Computed values

1. ABC-type thermal ALD of W on W(110) (A = W(C6H6)2, B = O2, C = CH3OH), doses: 10 Pa for 2 s then 100 Pa for 10 s then 100 Pa for 10 s, with 5 s purges: a mean-field microkinetic model on r2SCAN+rVV10//rev-vdW-DF2 (worse than guessing on published processes) (remark: this model missed its lab check; the model has no sink for the precursor's carbon, so any that stays limits growth; no sign that the precursor is stable; saturation is unsure, as dense layers rebuild the surface) T_max of the ALD window (temperature scan from 50 to 400 °C) 250 °C